Calculated properties

Compound	Symmetry	System	Theory	Remark	Result
interstitial O in a non-crystalline In-Ga-Zn mixed oxide (In:Ga:Zn = 2:3:1 by moles of metal)	-	peroxo site (q = 0 geometry), O(1)–In 2.10/2.13 Å, O(2)–Ga 1.91 Å, O(2)–In 2.33 Å	HSE06 (relaxed in HSE06)	a learned potential made the glass; not checked against measurements, and a related check on crystals missed; one site in one model	transition level (-2/0) above E_v 1.74 eV
Ge–Lu pair (neutral atoms, isolated)	-	energies in the center-of-mass system, classical scattering by the repulsive branch of the lowest state identified	scalar-relativistic CCSD(T)	not checked against measurements	momentum-transfer cross section at 100 eV 4.55 Å²
the gas-phase reaction B(NCO)3 → B(NCO)2 + NCO	-	-	a collision-limit estimate on r2SCAN-D4//PBE0-D3(BJ)	not checked against measurements	log10 of the upper limit to the high-pressure-limit rate constant (s⁻¹) at 200 °C -38.5; log10 of the upper limit to the high-pressure-limit rate constant (s⁻¹) at 300 °C -28.4; log10 of the upper limit to the high-pressure-limit rate constant (s⁻¹) at 400 °C -21.3
reactant complex of the gas-phase reaction Ru(C2H5)Cp(CO)2 + cyclo[OSiH2OSiH2OSiH2OSiH2] → Ru(OSiH2OSiH2OSiH2OSiH2CH2CH3)Cp(CO)2	-	singlet; second reactant: a molecular model of a siloxane ring of four Si; surface modeled: silica	ωB97M-V//ωB97X-D3(BJ)	not checked against measurements	298 K enthalpy referenced to the isolated reactants -26.1 kJ/mol
wurtzite-structure GaN containing 16.7 at.% magnesium and 16.7 at.% silicon relative to total cations	-	(0001) epitaxial film, -2% biaxial strain, alloy modeled by one Ga32Mg8Si8N48 SQS	r2SCAN+rVV10	-	volume per cation 21.58 Å³; lattice parameter ratio c/a 1.670; u_avg (wurtzite internal parameter) 0.3728; in-plane film stress, averaged over the two in-plane directions (tensile > 0) -9.1 GPa
ZnInGaO4	R3m	Na on Zn's site, in the growth that favours it most, with chemical potentials relative to the elements of -2.34 eV for Na and -2.18 eV for Zn	r2SCAN with HSE06 band edges	not checked against measurements	formation energy in the +1 charge state with the Fermi level at the valence band maximum 2.60 eV; formation energy in the -1 charge state with the Fermi level at the valence band maximum 3.27 eV; defect formation energy E^f for a mid-gap Fermi level 1.75 eV
CoHCl + H → CoCl + H2 reaction with all species adsorbed on Co(0001)	-	-	RPBE//rev-vdW-DF2	only an estimate, as no saddle converged	activation energy relative to the separately adsorbed reactants 0.60 eV
Ru-site Ni at the [1-10] symmetric tilt Σ3 (112) grain boundary in CsCl-type RuAl	-	on the most open Ru site of the GB, 1 solute/0.87 nm²	DFT (r2SCAN)	not checked against measurements; the host has moments that may be an artifact	bulk-to-segregation-site energy difference for the solute, substitutional in bulk RuAl as reference (negative = exothermic segregation) 0.21 eV
gaseous Nb(O)H	-	name: hydridooxoniobium	CCSD(T)//ωB97X-D3(BJ)	not checked against measurements; a ground state's spin is unsure	adiabatic electron affinity E_ea 1.10 eV; VDE (anion) 1.22 eV
elementary step Ti(NH2)Cl2* → Ti(NH)Cl2* + H* at the N/Ti-terminated (100) surface of TiN	-	-	harmonic transition-state theory on RPBE//rev-vdW-DF2	-	log10 k_fwd (s⁻¹) at 200 °C 3.4; log10 k_fwd (s⁻¹) at 300 °C 5.0; log10 k_fwd (s⁻¹) at 400 °C 6.1; log10 of the reverse rate constant in s⁻¹ at 300 °C, per site at unit coverages 6.4
the reaction SiBr2N(CH3)2* → SiBrN(CH3)2* + Br* on Si-terminated hexagonal MoSi2(10-11)	-	-	harmonic transition-state theory on rev-vdW-DF2	this method missed its lab check on barriers; the surface itself rearranges	log10 of the reverse rate constant in s⁻¹ at 300 °C, per site at unit coverages 4.7
6-atom antimony nucleus on the surface of monolayer WS2	-	most favorable adsorption geometry found, cluster unreacted with the surface	DFT (PBEsol)	the same calculation in r2SCAN+rVV10 missed its lab check	−E_form per atom of the adsorbed cluster, relative to isolated adatoms (positive = stable) 2.44 eV; binding energy of one atom to the rest of the adsorbed cluster, relative to an isolated adatom (positive if bound) 2.99 eV; binding energy per atom relative to free atoms (positive = bound) 2.64 eV; splitting energy into 4-atom + 2-atom adsorbed clusters 1.48 eV; splitting energy into 3-atom + 3-atom adsorbed clusters 2.91 eV
polar o-Hf0.5Zr0.5O2 with 12.5% of the cations replaced by Ga and 3.12% of the O sites left vacant as compensation	-	Hf14Zr14Ga4O62 SQS (one configuration), (111) film, in-plane strain 0% biaxial, single domain, long axis labelled 1, polarization axis labelled 3 with its sense taken from the fluorite parent	r2SCAN+rVV10	not checked against measurements	d33,f (clamped film, out-of-plane) -2.97 pm/V
gas-phase dissociative electron attachment e⁻ + Si(OH)(OEt) → Si(OH) + OEt⁻	-	-	PBE0-D3(BJ)//ωB97X-D3(BJ)	not checked against measurements	thermochemical reaction threshold ΔE(0 K) 3.08 eV
hydroxylated monoclinic ZrO2(001), with 7.5 bridging OH per nm²	-	reaction O-Hf(NEtMe)3* + H2O → O-Hf(NEtMe)2(OH)* + HNEtMe (co-reactant's ligand exchange; following O-H* + Hf(NEtMe)4 → O-Hf(NEtMe)3* + HNEtMe; the grafted Hf is bonded to two O and one OH of the surface), 1.07 nm² cell	transition-state theory on HSE06-D3(BJ)//r2SCAN+rVV10	r2SCAN+rVV10 missed its lab check on barriers; a higher saddle may lie on the way; the barrier may be largely the molecule's release from another site	log10 r (r in s⁻¹ per free site), from the gas phase at 1 Torr and 100 °C 2.1; log10 r (r in s⁻¹ per free site), from the gas phase at 1 Torr and 200 °C 2.0; log10 r (r in s⁻¹ per free site), from the gas phase at 1 Torr and 300 °C 1.9; log10 r (r in s⁻¹ per free site), from the gas phase at 1 Torr and 400 °C 1.9; log10 k (s⁻¹) for barrier crossing from the adsorbed state, 100 °C 2.3; log10 k (s⁻¹) for barrier crossing from the adsorbed state, 200 °C 4.4
gas-phase GeF(NH2) fragmenting into Ge(NH2) and atomic fluorine	-	-	PBE0-D3(BJ)//ωB97X-D3(BJ)	not checked against measurements	dissociation energy at 0 K 5.36 eV
amorphous Al2O3 surface bearing 7.2 OH groups per nm²	-	reaction O-H* + Mo(PhEt)2 → O-Mo(PhEt)(PhEt·H)* (Mo(PhEt)2 = bis(ethylbenzene)molybdenum) at a full inhibitor layer of acetylacetone (enol) (bound by Hacac + OH* → C5H7O2* + H2O; 3.6 per nm²), cell footprint 1.11 nm²	rev-vdW-DF2//r2SCAN+rVV10	not checked against measurements; a higher saddle may lie on the way; one patch of a glass that a learned potential made; the slab has a lower form	ΔE‡ relative to the separated reactants 4.10 eV; E_TS(inhibited) − E_TS(uninhibited), each at its best site 3.64 eV
non-crystalline Ga-Zn oxide of metal composition Ga:Zn = 2:1	-	O atom (neighbours Ga at 1.85 Å (which has 4 O), Ga at 1.92 Å (4 O), Ga at 1.96 Å (5 O); 2.21 Å from the defect) at an O vacancy (charge +2; the missing O was bonded to 3 Ga; nearest metals Ga at 2.0 Å, Ga at 2.2 Å, Ga at 2.4 Å, Zn at 3.1 Å and Ga at 3.1 Å)	r2SCAN ΔSCF	not checked against measurements; a learned potential made the glass; without the cell's charged background, about 0.2 eV higher per unit of positive charge	oxygen 1s core-level binding energy minus its mean value in the film without defects 1.05 eV
gas-phase reaction VCp2 → VCp + Cp	-	-	a collision-limit estimate on PBE0-D3(BJ)	not checked against measurements	log10 of the upper limit to the high-pressure-limit rate constant (s⁻¹) at 200 °C -33.1; log10 of the upper limit to the high-pressure-limit rate constant (s⁻¹) at 300 °C -23.7; log10 of the upper limit to the high-pressure-limit rate constant (s⁻¹) at 400 °C -17.2
non-crystalline Ga-Zn oxide of metal composition Ga:Zn = 1:5	-	O atom (bonded to 1 Ga and 3 Zn; 3.35 Å from the defect) at an O vacancy holding two H (charge 0; as two H on metals; the missing O was bonded to 2 Ga and 1 Zn; nearest metals Ga at 1.7 Å, Zn at 1.9 Å, Ga at 2.9 Å, Zn at 3.4 Å and Zn at 3.6 Å)	DFT (r2SCAN)	not checked against measurements; a learned potential made the glass; includes a lasting rearrangement of the glass; with the core hole its sign may differ	O 1s binding energy shift in the initial-state approximation, relative to the O mean in the pristine film 0.30 eV; change in the atom's initial-state O 1s binding energy on introducing the defect 0.06 eV
the gas-phase reaction BH2I → BHI + H	-	-	r2SCAN-D4//PBE0-D3(BJ)	not checked against measurements	bond-breaking enthalpy at 298 K 411.6 kJ/mol
monoclinic ZrO2, space group P21/c, doped with erbium (12.5% of cation sites) and containing 3.12% compensating oxygen vacancies	-	fully relaxed Zr28Er4O62 supercell, one special quasi-random structure	r2SCAN+rVV10	-	average clamped static dielectric constant 19.2; smallest principal component of the clamped static dielectric tensor 16.6; intermediate principal static dielectric constant (strain-clamped) 19.7; maximum principal static dielectric constant, strain-clamped 21.4
cubic In2IrLi	Fm-3m, no. 225	-	r2SCAN+SOC	not checked against measurements	EPC constant λ 0.419; transport electron-phonon coupling constant λ_tr 0.405; logarithmic mean phonon energy, ω_log 10.0 meV
H-terminated Si(110)	-	reaction SnCl2(g) + H* → SnHCl2* (insertion in a surface bond) at a surface Si atom, calculated in a cell of 1.25 square nanometers	r2SCAN+rVV10	not checked against measurements	reactant adsorption energy (negative if bound) -0.58 eV; reaction energy relative to the separated reactants -0.47 eV